First-principles data

With HSE06, we obtain for a (11-20) slab of trigonal Cd2AsCl in P3m1 (4.4 Å film) an ionization potential (IP) of 5.96 eV.
With r²SCAN+D3(BJ), we obtain for a sheet of Janus SnSSe in P3m1 (2 layers) (remark: doubtful) an ionization potential (IP) of 6.68 eV.